DFT results

gaseous MoCl4(NCMe)⁻ (quartet, anion of: (acetonitrile)tetrachloromolybdenum) was studied in ωB97X-D3(BJ), where its Mo Hirshfeld charge equals 0.43 e, its least positive chlorine partial atomic charge (Hirshfeld) equals -0.41 e, its most positive Cl net atomic charge by Hirshfeld partitioning equals -0.35 e, its Hirshfeld charge on the acetonitrile ligand equals 0.13 e, its Hirshfeld spin on Mo equals 2.43 and its lowest spin population on an individual chlorine atom from Hirshfeld analysis equals 0.11.

Within rev-vdW-DF2, ScI3* + AlCl2* -> AlCl2I* + ScI2* on Al/Sc-terminated Al3Sc (111) (remark: this method puts whole depositions too far uphill) is found to have a surface reaction energy ΔE, each adsorbate in its own cell of 0.78 eV.

Within PBEsol ΔSCF on r2SCAN+rVV10 geometries, an S atom (bonded to O and 2 Cl) of gaseous thionyl chloride (SOCl2) (free molecule) is found to have a S 2p3/2 core ionization energy (vacuum-level reference, calibrated using one measured peak) of 174.16 eV and a ΔBE(S 2p3/2) vs. gas-phase H2S (reference S bonded to 2 H) of 3.96 eV.

A surface W atom (bonded to H and 10 W, and to S of the adsorbate; 0.1 Å above the adsorbate-free surface's top heavy atom) beside the adsorbed product of the step EtSH → SEt* + H* (EtSH dissociates at a bond to H) on bare W(110) (coverage 0.88 per nm²) was studied in r2SCAN ΔSCF on r2SCAN+rVV10 geometries (remark: its lab check passed, but had no case like this; the product may have lower forms), where its W 4f7/2 binding energy (referenced to the Fermi level, calibrated to one measured line) equals 31.30 eV, its W 4f7/2 core-level shift with respect to the substrate line equals -0.09 eV, its initial-state contribution to the substrate-referenced tungsten 4f7/2 binding-energy shift equals 0.08 eV and its W 4f7/2 final-state shift vs. the substrate line equals -0.17 eV.